V$_6$RhGa (Pm$\bar{3}$, No. 200), -2.25% biaxial strain in the (110) plane by PBEsol => density of states within about 0.2 eV of the Fermi energy 1.081 states/eV per atom, total energy per atom referenced to zero strain 15.45 meV per atom, mean in-plane normal stress in the tension-positive convention -8.495 GPa
Cd$_3$PbSe$_2$Te$_2$ (Fmm2, No. 42) by HISS => calculated band gap 1.99 eV
Ba₂LaRuO₆ (R3̄), under uniaxial strain of -1.6% in the [11̄00] direction by r²SCAN => magnetization M 0.30 μB/atom
TiSSe (I2$_1$2$_1$2$_1$, No. 24), -1% uniaxial strain along [010] by PBEsol => V/N 25.3 Å³ per atom
C$_2$As$_2$F$_{12}$N$_2$Te$_4$ (P2$_1$/c, No. 14), at 4 GPa by HSE06+D3(BJ) => calculated band gap 1.99 eV
AlB4NAs4 (R3m), at 5 GPa by r²SCAN => V/N 13.3 Å³ per atom
fcc palladium by EAM (force field) => compression modulus 195 GPa; vs experimental value: bulk modulus = 189 GPa (fcc, 293 K, adiabatic)
Rb$_4$NiO$_4$ (C2/m, No. 12) by HSE06 => max. atomic spin moment m$_s$ 1.020 μB
ordered TaAs$_{0.5}$P$_{0.5}$ (Imm2, No. 44), Imm2 order with 33% unlike pairs by PBEsol => V/N 16.3 Å³ per atom
Pb$_2$RuTaO$_6$ (P4/mmm, No. 123), at 5 GPa by PBEsol => magnetization M 0.09 μB/atom
AgAlO$_2$ (silver aluminate) (P6$_3$/mmc, No. 194), +4.5% shear strain between [0001] and [11-20] by HSE06 (remark: doubtful: two programs disagree under PBEsol) => m$_h$* (harmonic average over directions) 5.439 m0
La$_{10}$Ag$_8$ZnAu (I4/mmm, No. 139) by PBEsol => density of states within about 0.4 eV of the Fermi energy 1.067 states/eV per atom
CaGaSn (P63/mmc), at 1 GPa by r²SCAN => ΔV/V$_0$ -2.086 %
Ag$_3$AsS$_4$ (silver thioarsenate) (Pmn2$_1$, No. 31), +6.75% shear strain between [100] and [010] by PBEsol => total energy per atom referenced to zero strain 4.130 meV per atom, τ 0.902 GPa
ordered In$_{0.5}$Al$_{0.5}$Se (Cm, No. 8) by PBEsol => V/N 25.8 Å³ per atom
Ba$_2$CuO$_2$ClBr (I4mm, No. 107) by AM05 => density of states within about 0.2 eV of the Fermi energy 0.148 states/eV per atom